Simulation summary

When the removal of one surface atom as SiH4(g) on H-adsorbed Si(100) (θ = 10.2 H/nm², clean starting surface: p(2×2), buckled dimers) (simulation cell with a 1.18 nm² cross-section parallel to the surface) is calculated with rev-vdW-DF2//r2SCAN+rVV10 (remark: not checked against measurements; a rebuilt layer, which a real surface needn't reach; an upper bound), the ΔE_rem (minimum over sites found, any ligands supplied by the surface) is 3.54 eV.